Simulation summary

Ca2Rh3Al9 (Cmcm) by r2SCAN meta-GGA -> imaginary dielectric function ε2 (interband only) at 0.5 eV 75, imaginary dielectric function ε2 (interband only) at 0.75 eV 47, imaginary dielectric function ε2 (interband only) at 1 eV 28, imaginary dielectric function ε2 (interband only) at 1.25 eV 15, imaginary dielectric function ε2 (interband only) at 1.5 eV 9.6, imaginary dielectric function ε2 (interband only) at 2 eV 11
C₇H₅IO (P2₁/c) by r2SCAN+rVV10 -> hull distance 242 meV atom⁻¹, energy of cohesion 5.06 eV atom⁻¹, ρ 2.32 g/cm3, formation energy with SOC -0.059 eV atom⁻¹
BaH6F8 (P-62c) by r2SCAN shifted to the HSE06 gap -> long-wavelength refractive index 1.37, electronic part of the relative permittivity (εel) 1.89, real refractive index (589 nm) 1.38, Δn (long-wavelength limit) 0.004, birefringence at 589 nm 0.004, Abbe number Vd 120
CaCuGaMg (C2/m) by r2SCAN meta-GGA -> mean net atomic charge of Ca from Bader analysis 1.33 e, mean net atomic charge of Mg from Bader analysis 1.45 e, mean net atomic charge of Cu from Bader analysis -1.14 e, mean net atomic charge of Ga from Bader analysis -1.64 e
C₆H₁₂CuN₆O₁₀ (P-1) by r2SCAN+U+rVV10 -> net spin moment 0.03 μB per atom
Co₂NiPt₈ (C2/m) by r2SCAN meta-GGA -> volume per atom 14.3 Å³ per atom
Mn₄Pd₅Pt (C2/m) by r2SCAN meta-GGA -> partial DOS of Mn 3d states at EF per eV and Mn atom 0.17, partial DOS of Pd 4d states at EF per eV and Pd atom 0.21, partial DOS of Pt 5d states at EF per eV and Pt atom 0.24
Br₂Cs₅SbSe₄ (Amm2) by r2SCAN+rVV10 -> E_f -1.34 eV atom⁻¹
AgPt₂Rh (R-3m) by r2SCAN meta-GGA -> 450 nm reflectance 64 %, 550 nm reflectance 72 %, 633 nm reflectance 73 %, 650 nm reflectance 74 %
CuIrScTi (F-43m) by r2SCAN meta-GGA -> K0 158 GPa
Ca₂Fe₅Mn₃O₂₄Sr₆ (P2) by HSE06 hybrid DFT -> theoretical spin-resolved band gap (one channel) 1.85 eV
B₂EuSe₄ (I422) by r2SCAN meta-GGA -> magnitude of the B quadrupole coupling constant 0.150 MHz, highest B NQR frequency 0.078 MHz, principal EFG component Vzz at the Se site -25.5 ×10²¹ V/m², quadrupole asymmetry parameter for selenium 0.69
Sr2Zn7In (P-4m2) by r2SCAN meta-GGA -> DOS at the Fermi level 0.44 per eV per atom
La4PTe2S (P2/m) by r2SCAN+rVV10 -> elastic stiffness constant C46 24.3 GPa
P4ON6 (Pnnm) by GW (G₀W₀@r2SCAN) -> theoretical Eg 7.11 eV
Mn₃O₁₃P₃ (P2₁/m) by HSE06 hybrid DFT -> theoretical min. direct gap 0.91 eV